DFT results

| Compound | System | Functional | Remark | Si 2p3/2 XPS peak position on a binding-energy scale zeroed at the adsorbate-free surface's vacuum level and calibrated with one measured line [eV] | Si 2p3/2 binding energy shift relative to the substrate peak [eV] |
|---|---|---|---|---|---|
| adsorbate-free Si(100) with buckled Si-Si dimers in a p(2×2) arrangement | surface Si atom (bonded to 3 Si, and to Cl of the adsorbate; 0.4 Å below the adsorbate-free surface's top heavy atom; one of 2 alike) beside intact adsorbed AlCl3, areal coverage of 0.85 per square nanometer | PBEsol ΔSCF on r2SCAN+rVV10 geometries | its lab check passed, but had no case like this | 105.12 | 0.78 |
| dehydrated a-SiO2 (strained, exposed Si sites, 1.4 free OH nm⁻²) | surface Si atom (bonded to 4 O, and to O of the adsorbate; 1.5 Å below the adsorbate-free surface's top heavy atom) beside intact adsorbed tBuCOOH, areal coverage of 0.69 per square nanometer | PBEsol ΔSCF on r2SCAN+rVV10 geometries | its lab check passed, but had no case like this; one small patch, and a learned potential made the glass; the surface is metastable, as it has a lower form; at best metastable, as a reacted form is lower | 109.33 | 0.76 |